Calculated properties

1. 4H-SiC (P63mc), vacancy of Si next to interstitial H, on the quasi-cubic site of Si, net spin 1 μB at charge -2 and 0 μB at charge -3: HISS (remark: such values missed their lab check) 0 K emission peak width (FWHM) for capture of a VBM hole by the -3 charge state 0.44 eV